According to r²SCAN, the (101) surface of MnIrGa2 [I4/mmm] has a γ$_{surf}$ of 1.2 J/m². According to r²SCAN, the cubic InTaRu$_2$(100) surface [Fm$\bar{3}$m, #225] has a γ$_{surf}$ of 2.7 J/m². According to r²SCAN, the trigonal Al$_2$SrC$_2$(0001) surface [P$\bar{3}$m1, #164] has a γ$_{surf}$ of 1.3 J/m². At the r²SCAN level, the triclinic Pt$_5$Ni$_2$Co$_5$(201) surface [P$\bar{1}$, #2] shows a γ$_{surf}$ of 1.9 J/m². According to r²SCAN, the tetragonal Cd$_2$MgCaTe$_4$(110) surface [I$\bar{4}$, #82] has a γ$_{surf}$ of 0.3 J/m². At the r²SCAN+rVV10 level, the (1-10) surface of Sr4Cu3Sb4S12 [P1] shows a γ$_{surf}$ of 0.6 J/m². According to PBEsol, the tetragonal ZrGaY$_4$S$_4$(110) surface [I4/m, #87] has a γ$_{surf}$ of 1.0 J/m². At the r²SCAN level, the tetragonal BeSiAs$_2$(112) surface [P$\bar{4}$m2, #115] shows a γ$_{surf}$ of 1.0 J/m². According to r²SCAN, the (20-23) surface of TaVN2 [P-6m2] has a γ$_{surf}$ of 3.1 J/m². According to r²SCAN+rVV10, the rhombohedral Mg$_5$Te$_4$Se(11$\bar{2}$0) surface [R3m, #160] has a γ$_{surf}$ of 0.6 J/m². At the r²SCAN+rVV10 level, the rhombohedral AlInO$_2$(0001) surface [R$\bar{3}$m, #166] shows a γ$_{surf}$ of 0.8 J/m². According to r²SCAN, the tetragonal Y$_4$Sb$_3$O(001) surface [P4/nmm, #129] has a γ$_{surf}$ of 0.6 J/m². According to r²SCAN, the hexagonal Hf$_2$GeB$_2$(10$\bar{1}$2) surface [P6$_3$/mmc, #194] has a γ$_{surf}$ of 2.3 J/m². At the r²SCAN level, the (110) surface of CrTiO5 [Cc] (no spin) shows a γ$_{surf}$ of 0.4 J/m². At the r²SCAN+rVV10 level, the (001) surface of BaSr4Te5 [I4/mmm] shows a γ$_{surf}$ of 0.4 J/m². At the r²SCAN level, the cubic Sn$_4$Cu$_4$Hf$_3$(210) surface [P$\bar{4}$3m, #215] shows a γ$_{surf}$ of 1.5 J/m².